First-principles data

We ran rVV10 on an iodine substitutional on tellurium (site 1 of 7) in Bi₃S₂Sb₃Te₇ in No. 1 (site fraction 1/14) (remark: doubtful) and found that its substitution energy E_sub is -0.49 eV.

We ran HISS on double perovskite strontium cobalt tungstate in No. 87 (remark: not the ground state) and found that its calculated E_gap is 3.50 eV.

When BaMgO₂(001) surface in No. 62 (6.0 Å thick film) is calculated with HISS+SOC, the E_vac − E_CBM is 1.59 eV.

We ran HLE16 on AgGaOS(110) surface in No. 14 (9.2 Å thick film) and found that its ionization energy is 7.31 eV.

We ran DFT (PBEsol) on Cs₂NaO₄V(010) surface in No. 11 (15.3 Å thick film) and found that its calculated E_gap is 3.60 eV.

When the (010) surface of Sr3Al2Ge2 in Immm (12.0 Å film) is calculated with hybrid DFT (HSE06), the electron work function is 3.35 eV.

We ran TM on PtTa₄(100) surface in No. 87 (10.6 Å thick film) and found that its electron work function is 3.89 eV.

We ran DFT (r2SCAN) on an arsenic substitutional on phosphorus (site 5 of 5) in B₂Ga₂InP₅ in No. 160 (site fraction 1/15) and found that its substitution energy E_sub is 0.60 eV.

We ran HSEsol on the (110) surface of chalcopyrite CuGaSe2 in I-42d (5.9 Å film) and found that its calculated E_gap is 1.39 eV. In experiments on bulk CuGaSe2 (chalcopyrite, I-42d), the band gap is 1.68 eV.

When Pb₇S₅Se₂ in No. 2 is calculated with AM05, the calculated largest eigenvalue gap in the neighborhood of the Fermi level is 0.385 eV and the calculated highest occupied to lowest unoccupied eigenvalue gap is 0.385 eV.

When AsHf₂P in No. 194 is calculated with WC, the N(E) within ~0.2 eV of E_F is 0.228 states/eV per atom.

We ran DFT (r2SCAN) on IrV in No. 12 and found that its lattice parameter a is 3.881 Å, its length of lattice vector b is 3.879 Å, its c-axis length is 3.639 Å, its crystal density is 14.74 g/cm3, its average nearest-neighbor distance ⟨d_NN⟩ is 2.660 Å and its mean bond length at the Ir site for 12-fold coordination is 2.688 Å.

When a zinc substitutional on platinum (7-fold site) in Nb₄Pt₅Sn₅ in No. 1 (site fraction 1/10) is calculated with DSH (remark: doubtful: the moment doesn't fit the electron count, so bands are partly filled on this k-mesh), the calculated largest eigenvalue gap in the neighborhood of the Fermi level is 0.426 eV, the calculated highest occupied to lowest unoccupied eigenvalue gap is 0.000 eV, the total spin magnetic moment of the cell is 1 μB and the max. atomic spin moment m_s is 0.539 μB.

We ran DFT-LDA on a neutral indium interstitial in Al₃As₃InSb in No. 160 (32-atom cell, chemical potentials of the pure elements) (remark: doubtful: it includes the strain energy of another functional's geometry) and found that its E_form is 2.28 eV.

When Co₁₁Cu₃FeNi₃ in No. 143 (two widely spaced dopants) is calculated with HISS (remark: doubtful: it includes the strain energy of another functional's geometry), the pairwise interaction energy ΔE_int (positive = repulsive) is -0.218 eV.

We ran MS1 on a neutral S vacancy (next to 1 H) in HSbS2 in P-1 (32-atom cell, from the pure elements) (remark: doubtful: it includes the strain energy of another functional's geometry) and found that its E_form is 0.99 eV.